DFT results

* native oxide of tungsten, modeled as amorphous WO3 with 4.1 OH per nm², reaction Hf(OtBu)4 → Hf(OtBu)3* + OtBu* (Hf(OtBu)4 = tetrakis(tert-butoxo)hafnium), A = 1.46 nm², P = 10 Pa: transition-state theory on HSE06-D3(BJ)//r2SCAN+rVV10 (remark: r2SCAN+rVV10 missed its lab check on sticking probabilities; a higher saddle may lie on the way; one patch of a glass that a learned potential made; the product can fall back, so it assumes a further step that takes 1 s; with estimated vibrations) log10 of the net rate per site in s⁻¹ at 150 °C, ignoring competing reactions 0.3, log10 of the net rate per site in s⁻¹ at 250 °C, ignoring competing reactions -3.3, log10 of the net rate per site in s⁻¹ at 350 °C, ignoring competing reactions -5.8, log10 of the net rate per site in s⁻¹ at 450 °C, ignoring competing reactions -7.5
* fluorosilicate glass (SiOF) with 7% F (modelled as Si36F8O68), one Ne atom, at one cell's bottleneck, in a ring of 8 Si and 8 O atoms, centred 2.38 Å from the nearest atom of the undisturbed glass, closest contact Ne to O 2.58 Å: r2SCAN+rVV10 (remark: the glass is a bond-switching model) hop distance over the barrier 3.7 Å, largest shift in position of a glass atom from before to after the hop 0.1 Å, diffusion barrier of that individual hop from its less stable site, with coarser settings 0.13 eV, activation energy for that single hop out of the deeper well (coarser computational settings) 0.17 eV
* OH-terminated α-cristobalite SiO2(101) with 4.9 single Si-OH groups per nm², band of the antisymmetric Hf-O stretch of OH bonded to Hf (one mode per cell) at the reacting site before the step Hf-O-H* + SiH3(NiPr2) → Hf-O-SiH3* + HNiPr2 (earlier: HfCl4 binds at O-H and loses Cl as HCl, then H2O replaces the grafted group's Cl with OH, releasing HCl (three times)), 1.6 nm² surface cell: rev-vdW-DF2 (remark: such values missed their lab check in r2SCAN+rVV10; less sure, as it couples to atoms that were held) wave number (harmonic) 534 1/cm
* hydroxylated (-111) face of monoclinic-phase HfO2 bearing 2.3 terminal and 2.3 bridging OH groups per square nanometer, intact adsorbed BuSH, coverage 0.76 × 10¹⁴ cm⁻²: r2SCAN on r2SCAN+rVV10 geometries adsorption-induced vacuum level shift ΔE_vac (relative to the surface without adsorbate) -0.30 eV
* a-InGaO (In:Ga = 2:1), O atom (bonded to 3 In and 1 Ga at 1.93 to 2.29 Å) (the higher in coupling of 2 such), defect-free quenched configuration #2: HSE06 on r2SCAN geometries (remark: such values missed their lab check; a learned potential made the glass) oxygen-17 quadrupolar coupling C_Q 1.91 MHz
* Si dangling-bond site (backing atoms Si, Si, O) with incorporated fluorine in the vicinity of the interface of Al2O3 with (001)-oriented Si, in the silicon layer, 0.6 Å away from interface 2 with Al2O3, bottom (001) face: DFT-HSE06 (remark: one site in one model) net spin magnetic moment in charge state 0 0.00 μB, d_min of the F atom (bond to Si, q = 0) 1.619 Å, atomic charge of F in the intrinsic atomic orbital basis, charge state 0 -0.53 e
* substitutional Al at the Co site 0.1 Å below the Co/Si-terminated CoSi(100) surface: BEEF-vdW on rescaled rev-vdW-DF2 geometries (remark: the same calculation in rev-vdW-DF2 missed its lab check on pure metals) ΔE_seg (this site minus the equivalent site at 4.3 Å depth) -1.20 eV
* LuRu2Si2 (I4/mmm), r2SCAN-optimized geometry: r2SCAN + Boltzmann transport with a constant mean free path (remark: not checked against measurements) three-axis average of the transverse orbital MR at a field-mean free path product of 100 T nm 0.38 %, three-axis average of the transverse orbital MR at a field-mean free path product of 1000 T nm 16 %, longitudinal Lorentz-force magnetoresistance Δρ/ρ0 (three-axis mean, B × mean free path = 100 T nm) 0.16 %, longitudinal Lorentz-force magnetoresistance Δρ/ρ0 (three-axis mean, B × mean free path = 1000 T nm) 7.5 %